With r2SCAN, we obtain for Y3Mg5 [Cmmm] a mean formation energy of a set of vacancies of 1.42 eV. Calculations on GaSiO3 [P21] with HSE06 yield a calculated E_gap of 3.79 eV. Calculations on Zr8In [Cmcm] with r2SCAN+rVV10 yield a formation energy from the elements of -0.07 eV/atom. With BEEF-vdW, on RPBE's structures, we obtain for a full-Heusler Co2FeAl(110) slab a ΔE_ads of H* (DFT, BEEF-vdW) of -0.59 eV, a ΔE_ads of S* (DFT, BEEF-vdW) of -2.44 eV and an E_ads(H) − E_ads(S) (BEEF-vdW) of 1.85 eV. Calculations on Ti4Al [Imma] with PBEsol yield a formation energy from the elements of -0.16 eV/atom. Calculations on a CaAu(150) slab [Cmcm] with r2SCAN yield a vacuum work function of 2.95 eV. Calculations on a SrPdAl(100) slab [Pbcm] with r2SCAN yield a surface energy γ of 0.49 J m⁻². Calculations on the (110) surface of YCoSi2 [Cmcm] (no spin) with r2SCAN yield a surface energy γ of 1.65 J m⁻².